At the LAK on r2SCAN geometries level, a Zn atom (bonded to 4 O; to 5 O without the defect; 2.12 Å from the defect) at an O vacancy (charge +2; the missing O was bonded to 2 In, 1 Ga and 1 Zn; nearest metals In at 2.0 Å, Zn at 2.1 Å, Ga at 2.3 Å, In at 2.8 Å and In at 2.8 Å) in amorphous phase of InGaZnO4 (3 K/ps quench) (remark: such values missed their lab check; a learned potential made the glass; includes a lasting rearrangement of the glass; the sign means little, as η is near 1) shows a quadrupole coupling C_Q of ⁶⁷Zn of -24.9 MHz.